DFT results

SiO2 on (1-100) 4H-SiC, O atom (bonded to 1 C at 1.45 Å and 1 Si at 1.63 Å with an angle of 118°; 2.6 Å from the defect's centre; 1.0 Å into the amorphous SiO2 from the interface) at a Si dangling bond (backed by three C) (charge -1; 0.2 Å into the 4H-SiC from the interface) in a stack
functional: r2SCAN ΔSCF on HSE06 geometries
remark: atoms' shifts narrowly missed their lab check; one small model of the interface
O 1s core-level shift with respect to the mean binding energy in the interior of a-SiO2 without the defect: -1.68 eV

amorphous HfO2 film on amorphous In2O3, O atom (bonded to 4 In at 2.10 to 2.17 Å; 3.0 Å from the defect's centre; 2.4 Å into the amorphous In2O3 from the interface) at an O vacancy with added N (charge -1; at the interface) in a stack
functional: PBEsol ΔSCF on HSE06 geometries
remark: atoms' shifts narrowly missed their lab check; one small model of the interface
O 1s core-level shift with respect to the mean binding energy in the interior of a-In2O3 without the defect: -0.63 eV
initial-state O 1s CLS vs. the mean line of the defect-free a-In2O3 interior: -0.75 eV
screening contribution to the O 1s binding-energy shift with respect to the average inside the a-In2O3 without the defect: 0.12 eV

bixbyite yttria, complex of Ge substituting for Y and a missing O atom, charge +1, on the Y site with 6 O at 2.25 to 2.33 Å, atom: O with 1 Ge at 1.92 Å and 3 Y at 2.34 to 2.41 Å, 1.9 Å from the defect
functional: HSE06 ΔSCF on r2SCAN geometries
remark: such values missed their lab check
O 1s BE shift vs. pristine crystal: 0.58 eV

SiO2-covered Si(110), O atom (bonded to 2 Si at 1.61 to 1.63 Å with an angle of 150°; 2.5 Å from the defect's centre; 0.2 Å into the amorphous SiO2 from the interface) at interstitial H (charge +1; 1.3 Å into the Si from the interface) in a stack
functional: HSE06 ΔSCF
remark: atoms' shifts narrowly missed their lab check; one small model of the interface
change in the same atom's O 1s binding energy on introducing the defect: 1.02 eV

amorphous Ga-Zn oxide (Ga:Zn = 5:1), O atom (neighbours Ga at 1.83 Å (which has 4 O), Zn at 1.91 Å (3 O), Ga at 1.99 Å (5 O); 2.87 Å from the defect) at an O vacancy holding one H (charge +1; as H on metal; the missing O was bonded to 2 Ga and 1 Zn; nearest metals Ga at 2.0 Å, Ga at 2.0 Å, Zn at 2.6 Å, Ga at 3.1 Å and Ga at 3.3 Å)
functional: HSE06 ΔSCF on r2SCAN geometries
remark: not checked against measurements; a learned potential made the glass; without the cell's charged background, about 0.2 eV higher per unit of positive charge
O 1s core-level binding energy shift relative to the O average in the defect-free film: 0.22 eV

indium gallium oxide (amorphous, 1 In per 2 Ga), O atom (neighbours Ga at 1.89 Å (which has 4 O), Ga at 1.89 Å (3 O), In at 2.18 Å (5 O); 2.8 Å from the defect) at interstitial H (charge -1; as H on metal; nearest metals Ga at 1.6 Å, Ga at 2.2 Å, Ga at 2.6 Å, In at 2.8 Å and Ga at 3.1 Å)
functional: LAK ΔSCF on r2SCAN geometries
remark: not checked against measurements; a learned potential made the glass; usually not the lowest form at this charge; without the cell's charged background, about 0.2 eV higher per unit of positive charge
O 1s core-level binding energy shift relative to the O average in the defect-free film: -0.14 eV

a-InGaZnO4 functionalized with OH at 6.9 groups/nm², O atom (in Cl2HOTi; bonded to H and Ti, and to Ga of the surface) of the adsorbed product of the step O-TiCl3* + H2O → O-TiCl2(OH)* + HCl (earlier: TiCl4 binds at O-H and loses Cl as HCl), coverage 0.86 × 10¹⁴ cm⁻²
functional: PBEsol ΔSCF on r2SCAN+rVV10 geometries
remark: not checked against measurements; one small patch, and a learned potential made the glass; the surface is metastable, as it has a lower form; the product may have lower forms
O 1s binding energy shift relative to O bonded to 2 H in gas-phase H2O: -2.67 eV

SiO2/Si0.75Ge0.25(110) stack with the Si0.75Ge0.25 coherently strained to silicon, O atom (bonded to 2 Si at 1.63 to 1.64 Å with an angle of 125°; 2.5 Å from the defect's centre; 1.1 Å into the amorphous SiO2 from the interface) at interstitial H (charge +1; 1.4 Å into the Si0.75Ge0.25 from the interface) in a stack
functional: r2SCAN ΔSCF on HSE06 geometries
remark: atoms' shifts narrowly missed their lab check; one small model of the interface
change in the same atom's O 1s binding energy on introducing the defect: 0.67 eV

amorphous In-Ga oxide (In:Ga = 1:1), O atom (neighbours Ga at 1.87 Å (which has 4 O), Ga at 2.00 Å (5 O), In at 2.11 Å (4 O), In at 2.56 Å (5 O)), defect-free, quenched sample 5
functional: r2SCAN ΔSCF
remark: not checked against measurements; a learned potential made the glass
O 1s core-level binding energy shift relative to the O average in the defect-free film: 0.47 eV

beta-Ga2O3 [C2/m], Au on Ga's site, charge -2, on the Ga site with 6 O at 1.94 to 2.07 Å, atom: O with 2 Ga at 1.79 Å, 2.0 Å from the defect
functional: HSE06 ΔSCF on r2SCAN geometries
remark: such values missed their lab check
O 1s XPS chemical shift vs. the equivalent site in the defect-free crystal: -1.84 eV
O 1s binding energy minus its site-averaged value in the defect-free lattice: -1.72 eV

low (α) cristobalite SiO2(101) with 4.9 Si-H per nm², O atom (in HO2; bonded to O, and to Si of the surface) of reacted O3 (split into OH (with H from the slab, on Si) and HO2 (with H from the slab, on Si)), coverage 0.61 × 10¹⁴ cm⁻²
functional: HSE06 ΔSCF on r2SCAN+rVV10 geometries
remark: not checked against measurements; other products may be lower; less sure, as electrons probably drifted into a level that the hole pulls down
O 1s core-level shift with respect to O bound to another O in gaseous O3: -2.89 eV

amorphous Al2O3 on amorphous In3GaZn2O8, O atom (bonded to 2 Al at 1.76 to 1.84 Å and 1 Ga at 1.80 Å; 2.8 Å from the defect's centre; 0.2 Å into the amorphous Al2O3 from the interface) at an O vacancy with added F (charge +1; 1.2 Å into the amorphous In3GaZn2O8 from the interface) in a stack
functional: HSE06 ΔSCF
remark: atoms' shifts narrowly missed their lab check; one small model of the interface
O 1s core-level shift with respect to the mean binding energy in the interior of a-Al2O3 without the defect: 0.33 eV

HfO2-covered Si(001), O atom (bonded to 3 Hf at 2.03 to 2.27 Å; 4.6 Å from the defect's centre; 3.3 Å into the amorphous HfO2 from the interface) at an O vacancy with added H (charge +1; 1.7 Å into the amorphous HfO2 from the interface) in a stack
functional: r2SCAN ΔSCF on HSE06 geometries
remark: atoms' shifts narrowly missed their lab check; one small model of the interface; atoms move off their sites; the passivant doesn't stay bonded at the defect
O 1s core-level shift with respect to the mean binding energy in the interior of a-HfO2 without the defect: -0.37 eV

HfO2/SiO2 on Si(110), O atom (bonded to 3 Hf at 2.06 to 2.12 Å; 2.8 Å from the defect's centre; 2.4 Å into the amorphous HfO2 from the SiO2/HfO2 interface nearest the channel's upper face) at an O vacancy (charge +2; 2.9 Å into the amorphous HfO2 from the SiO2/HfO2 interface nearest the channel's upper face) in a stack
functional: HSE06 ΔSCF
remark: atoms' shifts narrowly missed their lab check; one small model of the interface; atoms move off their sites; the defect has rebonded away from its first site
change in the same atom's O 1s binding energy on introducing the defect: 1.32 eV

hexagonal lanthana, complex of Al substituting for La and Hf substituting for La, charge -1, atom: O with 1 Al at 1.77 Å, 1 Hf at 2.34 Å and 2 La at 2.48 to 2.49 Å, 1.8 Å from the defect
functional: PBEsol ΔSCF on r2SCAN geometries
remark: such values missed their lab check
O 1s XPS chemical shift vs. the equivalent site in the defect-free crystal: 0.48 eV
O 1s binding energy minus its site-averaged value in the defect-free lattice: 0.61 eV

amorphous HfO2 film on amorphous Al2O3, O atom (bonded to 3 Al at 1.74 to 2.01 Å; 4.7 Å from the defect's centre; 2.5 Å into the amorphous Al2O3 from the interface) at an O vacancy (charge 0; 0.1 Å into the amorphous Al2O3 from the interface) in a stack
functional: PBEsol ΔSCF on HSE06 geometries
remark: atoms' shifts narrowly missed their lab check; one small model of the interface; a lower structure may be missing
O 1s core-level shift with respect to the mean binding energy in the interior of a-Al2O3 without the defect: -0.48 eV
initial-state O 1s CLS vs. the mean line of the defect-free a-Al2O3 interior: -0.50 eV
screening contribution to the O 1s binding-energy shift with respect to the average inside the a-Al2O3 without the defect: 0.02 eV

HZO [Pc], complex of Al substituting for Hf and Si substituting for Hf, polar orthorhombic phase, Hf and Zr in alternate (001) planes, charge -1, atom: O with 1 Si at 1.66 Å, 1 Al at 1.88 Å and 1 Zr at 2.28 Å, 1.7 Å from the defect
functional: HSE06 ΔSCF on r2SCAN geometries
remark: such values missed their lab check
O 1s XPS chemical shift vs. the equivalent site in the defect-free crystal: 0.86 eV
O 1s binding energy minus its site-averaged value in the defect-free lattice: 0.62 eV

non-passivated (11-20) surface of 4H-SiC, O atom (bonded to H and C, and to Si of the surface) of intact adsorbed MeOH, coverage 0.93 × 10¹⁴ cm⁻²
functional: PBEsol ΔSCF on r2SCAN+rVV10 geometries
remark: not checked against measurements; at best metastable, as a reacted form is lower
O 1s XPS chemical shift referenced to gaseous methanol (O bonded to H and C): 0.06 eV

SiO2/Si0.5Ge0.5(001) stack with the Si0.5Ge0.5 coherently strained to silicon, O atom (bonded to 2 Si at 1.64 to 1.66 Å with an angle of 161°; 2.6 Å from the defect's centre; 2.9 Å into the amorphous SiO2 from the interface) at an O vacancy (charge 0; 2.2 Å into the amorphous SiO2 from the interface) in a stack
functional: r2SCAN ΔSCF on HSE06 geometries
remark: atoms' shifts narrowly missed their lab check; one small model of the interface; the alloy is an ordered stand-in
change in the same atom's O 1s binding energy on introducing the defect: -0.32 eV

amorphous In-Ga-Zn oxide (In:Ga:Zn = 3:1:2), O atom (neighbours Ga at 1.94 Å (which has 4 O), In at 2.22 Å (5 O), In at 2.22 Å (5 O), In at 2.30 Å (6 O); 1.67 Å from the defect) at an O vacancy (charge +2; the missing O was bonded to 2 In, 1 Ga and 1 Zn; nearest metals In at 2.0 Å, Ga at 2.1 Å, In at 2.6 Å, Zn at 2.8 Å and Zn at 3.2 Å)
functional: HSE06 ΔSCF on r2SCAN geometries
remark: not checked against measurements; a learned potential made the glass; includes a lasting rearrangement of the glass; without the cell's charged background, about 0.2 eV higher per unit of positive charge
O 1s core-level binding energy shift relative to the O average in the defect-free film: 0.81 eV

amorphous In-Ga-Zn-O (In:Ga:Zn = 3:1:1), O atom (neighbours Zn at 2.00 Å (which has 4 O), In at 2.10 Å (6 O), In at 2.17 Å (3 O); 2.48 Å from the defect) at an O vacancy with one H 2.7 Å away (charge -1; as H on metal; the missing O was bonded to 4 In; the metals nearest to the vacant site are In at 1.9 Å, In at 2.3 Å, In at 2.6 Å, In at 2.7 Å and In at 2.8 Å)
functional: LAK ΔSCF on r2SCAN geometries
remark: not checked against measurements; a learned potential made the glass; it may ionize in a larger cell; metals trap two of the electrons, and in HSE06 such forms are almost never as stable as charge +1; without the cell's charged background, about 0.2 eV higher per unit of positive charge
O 1s core-level binding energy shift relative to the O average in the defect-free film: -0.98 eV

orthorhombic Hf0.5Zr0.5O2(100) on amorphous SiO2, O atom (bonded to 2 Si at 1.65 to 1.68 Å and 1 La at 2.48 Å; bonded to the added La; 0.6 Å into the amorphous SiO2 from the interface) at an O vacancy with 2 La in place of Hf and Zr beside it (charge 0; 0.8 Å into the orthorhombic Hf0.5Zr0.5O2 from the interface) in a stack
functional: HSE06 ΔSCF
remark: atoms' shifts narrowly missed their lab check; one small model of the interface; the alloy is an ordered stand-in; includes a wider rearrangement of the stack; atoms move off their sites; includes this model's interface dipole
O 1s core-level binding energy shift, referenced to the mean line inside orthorhombic Hf0.5Zr0.5O2 without the defect: 2.52 eV

amorphous HfO2 film on amorphous In3GaZn2O8, O atom (bonded to 1 Al at 1.88 Å, 1 Zn at 1.94 Å and 1 In at 2.11 Å; bonded to the added Al; 1.3 Å into the amorphous In3GaZn2O8 from the interface) at Al on In's site with added H (charge +1; 0.6 Å into the amorphous In3GaZn2O8 from the interface) in a stack
functional: r2SCAN ΔSCF on HSE06 geometries
remark: atoms' shifts narrowly missed their lab check; one small model of the interface
change in the same atom's O 1s binding energy on introducing the defect: -0.20 eV

m-zirconium dioxide, complex of Ge substituting for Zr and Hf substituting for Zr, charge 0, atom: O with 1 Ge at 1.86 Å, 1 Zr at 2.08 Å and 1 Hf at 2.17 Å, 1.9 Å from the defect
functional: HSE06 ΔSCF on r2SCAN geometries
remark: such values missed their lab check
O 1s XPS chemical shift vs. the equivalent site in the defect-free crystal: 0.31 eV
O 1s binding energy minus its site-averaged value in the defect-free lattice: 0.06 eV

amorphous In-Ga-Zn-O (In:Ga:Zn = 1:1:4), O atom (of a hydroxyl; neighbours Zn at 1.99 Å (which has 4 O), Ga at 2.01 Å (4 O), Zn at 2.25 Å (4 O); H at 0.992 Å; 0.99 Å from the defect) at interstitial H (charge +1; as a hydroxyl; nearest metals Zn at 2.4 Å, Ga at 2.4 Å, Zn at 2.6 Å, In at 2.7 Å and Ga at 3.3 Å)
functional: HSE06 ΔSCF on r2SCAN geometries
remark: a learned potential made the glass; includes a lasting rearrangement of the glass; without the cell's charged background, about 0.2 eV higher per unit of positive charge
O 1s core-level binding energy shift relative to the O average in the defect-free film: 1.66 eV

amorphous In-Zn oxide (In:Zn = 1:1), O atom (neighbours Zn at 2.03 Å (which has 4 O), Zn at 2.03 Å (4 O), In at 2.12 Å (5 O), In at 2.21 Å (5 O)), defect-free, quenched sample 7
functional: HSE06 ΔSCF on r2SCAN geometries
remark: not checked against measurements; a learned potential made the glass
O 1s core-level binding energy shift relative to the O average in the defect-free film: 0.39 eV

amorphous In-Ga-Zn oxide (In:Ga:Zn = 1:2:1), O atom (of a hydroxyl; neighbours Ga at 1.84 Å (which has 4 O), In at 2.11 Å (6 O); H at 1.002 Å; 1.0 Å from the defect) at an O vacancy holding two H (charge +2; as one H on metal and a hydroxyl; the missing O was bonded to 1 In, 1 Ga and 1 Zn; nearest metals Zn at 1.9 Å, Ga at 2.1 Å, In at 2.9 Å, Ga at 3.3 Å and Ga at 3.3 Å)
functional: HSE06 ΔSCF on r2SCAN geometries
remark: a learned potential made the glass; without the cell's charged background, about 0.2 eV higher per unit of positive charge
O 1s core-level binding energy shift relative to the O average in the defect-free film: 1.40 eV

zinc-blende indium phosphide [F-43m], complex of O substituting for P and Si substituting for In, charge +2, atom: O with 1 Si at 1.63 Å and 1 In at 2.26 Å, part of the defect
functional: HSE06 ΔSCF on r2SCAN geometries
remark: such values missed their lab check; one k-point can split like atoms by about 0.3 eV
O 1s core-level shift with respect to O_P in the +1 charge state: 0.17 eV

amorphous Al2O3 film on amorphous SiO2, O atom (bonded to 3 Si at 1.76 to 1.78 Å; 4.3 Å from the defect's centre; 3.0 Å into the amorphous SiO2 from the interface) at an O vacancy (charge +2; 4.8 Å into the amorphous SiO2 from the interface) in a stack
functional: PBEsol ΔSCF on HSE06 geometries
remark: atoms' shifts narrowly missed their lab check; one small model of the interface; atoms move off their sites; includes this model's interface dipole
O 1s core-level shift with respect to the mean binding energy in the interior of a-Al2O3 without the defect: 3.26 eV
initial-state O 1s CLS vs. the mean line of the defect-free a-Al2O3 interior: 3.05 eV
screening contribution to the O 1s binding-energy shift with respect to the average inside the a-Al2O3 without the defect: 0.21 eV

AlN(0001) with 75% NH2 and 25% NH3 on the top-layer Al sites, O atom (in CO2; bonded to C, and to Al of the surface) of reacted CO2 (turned into CH2NO2 (with NH2 from the slab, on Al)), coverage 1.00 × 10¹⁴ cm⁻²
functional: PBEsol ΔSCF on r2SCAN+rVV10 geometries
remark: not checked against measurements; the slab has an unscreened polarization field; other products may be lower
O 1s binding energy shift relative to O bonded to C in gas-phase CO2: -5.28 eV

Si(100)-(2×1) with one OH and one H coadsorbed on each dimer in a non-alternating arrangement along the row, O atom (in COS; bonded to C, and to Si of the surface) of reacted COS (inserted into a surface Si-Si bond), coverage 0.85 × 10¹⁴ cm⁻²
functional: r2SCAN ΔSCF on r2SCAN+rVV10 geometries
remark: not checked against measurements; the surface is metastable, as it has a lower form; other products may be lower
O 1s binding energy shift relative to O bonded to C in gas-phase COS: -3.68 eV
initial-state component of the O 1s binding energy shift with respect to O bound to C in gaseous COS: -1.12 eV
screening contribution to the O 1s binding energy shift with respect to O bound to C in gaseous COS: -2.56 eV

Mo(110) (clean surface), O atom (bonded to H and C, and to 2 Mo of the surface) of intact adsorbed tBuOH, coverage 0.89 × 10¹⁴ cm⁻²
functional: RPBE ΔSCF on r2SCAN+rVV10 geometries
remark: not checked against measurements
core-level O 1s binding-energy shift (relative to O bonded to H and C in gaseous tBuOH, after adding the adsorbate-free surface's work function): -0.41 eV